According to DFT-HSE06, UCu2P2O10 [C2/m] has a calculated gap between filled and empty levels of 3.819 eV and a largest spin moment on one atom of 0.778 μB.

According to r2SCAN0, a neutral Al-site vacancy (V_{Al}) (site 2 of 6) in Al6As5Sb [Pm] (24-atom cell) has a calculated gap between filled and empty levels of 0.000 eV.

According to DFT (LDA), Ag2HgSnTe4 [I-42m] has a calculated gap between filled and empty levels of 0.000 eV.

At the DFT-PBEsol level, neutral Cu in an interstitial position (Cu_{i}) in IrO6PoRb [P312] (27-atom cell) shows a calculated gap between filled and empty levels of 0.000 eV.

At the DFT (LDA) level, a neutral Sn-on-S antisite (site 2 of 3) in Zr2SnS6 [P-3m1] (36-atom cell) shows a calculated gap between filled and empty levels of 0.000 eV.

At the DFT-HSE06 level, substitutional Er on the Bi site (Er_{Bi}) (site 2 of 2) in Bi4GeTe7 [P-3m1] (1 in 12) shows a calculated gap between filled and empty levels of 1.030 eV, a net spin moment of the cell of 3 μB and a largest spin moment on one atom of 2.967 μB.

According to RS-DDH, substitutional Re on the Ta site (Re_{Ta}) in wolframite-type InO4Ta (1 in 4) has a calculated gap between filled and empty levels of 2.455 eV, a net spin moment of the cell of 2 μB and a largest spin moment on one atom of 1.053 μB.

According to DFT-HSE06, substitutional S on the Cl site (S_{Cl}) in a sheet of Cl2O2W (12.5% S) has a calculated gap between filled and empty levels of 1.291 eV, a net spin moment of the cell of 1 μB and a largest spin moment on one atom of 0.446 μB.

At the optB88-vdW level, substitutional Bi on the Te site (Bi_{Te}) (site 2 of 3) in ordered CdSe0.375Te0.625 [Cm] (1 in 10) shows a calculated gap between filled and empty levels of 0.000 eV.

At the DFT-HSE06 level, substitutional Pb on the Pd site (Pb_{Pd}) in cubic PdSe2 (6.25% Pb) shows a calculated gap between filled and empty levels of 0.000 eV.

At the DFT-HSE06 level, As14Au2Te19 [P1] (close pair) shows a calculated gap between filled and empty levels of 0.000 eV.

According to DFT-PBEsol, a neutral Ge-site vacancy (V_{Ge}) (site 1 of 5) in Ge5Si [P2/m] (72-atom cell) has a calculated gap between filled and empty levels of 0.000 eV.